{"compound": "SbNH3Cl7", "space_group": "P1", "system": "species: HCl, start: crystal", "method": "r²SCAN+D4", "maximum mass loss as HCl [%]": 28.3}